First-principles data

compound & space group & case & theory & remark & formation energy [eV] \\
\hline
trigonal ordered Sn$_{0.125}$Ge$_{0.875}$ & P3m1, #156 & neutral vacant Sn site, 32-atom cell, Ge-rich & SevenNet-0 (machine-learned potential) & - & 1.1 \\
orthorhombic ordered PtGe$_{0.5}$Si$_{0.5}$ & Pmc2$_{1}$, #26 & neutral vacant Ge site, 32-atom cell, from the pure elements & r²SCAN & doubtful: it includes the strain energy of another functional's geometry & 0.2 \\
cubic PtPdSi & F$\bar{4}$3m, #216 & neutral vacant Si site, 24-atom cell, from the pure elements & r²SCAN & - & 2.0 \\
monoclinic Zr$_{2}$TiPtSi$_{4}$ & Pm, #6 & neutral Ti-on-Zr antisite (site 2 of 2), 32-atom cell, from the pure elements & PET-OMAD-S (machine-learned potential) & - & 0.4 \\
trigonal ordered W$_{0.5}$Mo$_{0.5}$Se$_{1.5}$Te$_{0.5}$ & P3m1, #156 & neutral W-on-Te antisite, 24-atom cell, from the pure elements & rev-vdW-DF2 & - & 4.5 \\
WMoAl10 & P312 & neutral Al vacancy (site 3 of 5), 36-atom cell, from the pure elements & GGA-PBE & - & 1.9 \\
triclinic ordered Cd$_{0.75}$Zn$_{0.25}$S & P1, #1 & neutral Cd-on-Zn antisite, 32-atom cell, from the pure elements & LDA & - & 0.4 \\
NiAl5 & P2/m & neutral Ni-on-Al antisite (next to 10 Al and 2 Ni), 36-atom cell, Al-rich & GGA-PBEsol & - & -0.1 \\
TiCoSi & P31m & neutral Ti vacancy, 27-atom cell, from the pure elements & r²SCAN & - & 3.3 \\
rhombohedral CdZrN$_{2}$ & R$\bar{3}$m, #166 & neutral vacant Cd site, 28-atom cell, from the pure elements & GGA-PBE & doubtful: it includes the strain energy of another functional's geometry & 2.2 \\
SeS & C2 & neutral Se-on-S antisite (site 2 of 2), 24-atom cell, S-rich & PBEsol+D3 & doubtful: it relaxed to a cell whose proportions differ from the given one's by over 8% & 0.4 \\
rhombohedral ScAl$_{2}$InO$_{6}$ & R3, #146 & neutral vacant Al site (site 1 of 2), 40-atom cell, from the pure elements & MACE-MPA-0 (machine-learned potential) & - & 11.1 \\
tetragonal Ba$_{2}$NbTiO$_{6}$ & P4/mmm, #123 & neutral vacant Ba site, 30-atom cell, from the pure elements & GGA-PBEsol & - & 4.0 \\
trigonal ordered Sn$_{0.125}$Ge$_{0.625}$Si$_{0.25}$ & P3m1, #156 & neutral vacant Sn site, 32-atom cell, from the pure elements & PET-MAD-S 1.6 (machine-learned potential) & - & 1.9 \\
chalcopyrite-type zinc germanium phosphide & - & neutral Zn-on-P antisite, 32-atom cell, from the pure elements & GGA-PBE & - & 1.8 \\
tetragonal Th$_{2}$AlH$_{4}$ & I4/mcm, #140 & neutral vacant Al site, 42-atom cell, from the pure elements & MACE-MPA-0 (machine-learned potential) & - & 1.4 \\
hexagonal GeSb4Te7 & P-3m1 & neutral Sb vacancy (site 1 of 2), 36-atom cell, from the pure elements & rev-vdW-DF2 & doubtful & 1.7 \\
hexagonal cadmium telluride & - & neutral Cd-on-Te antisite, 36-atom cell, Cd-rich & r²SCAN & - & 2.4 \\
tetragonal TaWMo & I4mm, #107 & neutral H interstitial, 27-atom cell, from the pure elements & PET-OMAD-S (machine-learned potential) & - & 0.1 \\
monoclinic ordered Hf$_{0.125}$Ti$_{0.875}$Si & Pm, #6 & neutral vacant Si site (site 8 of 8), 32-atom cell, from the pure elements & MACE-MPA-0 (machine-learned potential) & - & 2.2 \\
HfZrS2Te2 & Pm & neutral H interstitial, 24-atom cell, from the pure elements & r2SCAN+D3(BJ) & - & 1.0 \\
orthorhombic ordered Cd$_{0.5}$Zn$_{0.5}$O & Pmm2, #25 & neutral vacant Zn site, under +1% of biaxial strain in the (100) plane (on the ordered crystal's own axes), 32-atom cell, from the pure elements & LDA & doubtful: it includes the strain energy of another functional's geometry & 5.9 \\
SnSi3C4 & P-43m & neutral Sn-on-Si antisite, 64-atom cell, from the pure elements & SevenNet-l3i5 (machine-learned potential) & - & 2.4 \\
tetragonal RhCoAl$_{2}$ & P4/mmm, #123 & neutral Rh-on-Co antisite, 32-atom cell, from the pure elements & r²SCAN & - & -1.1 \\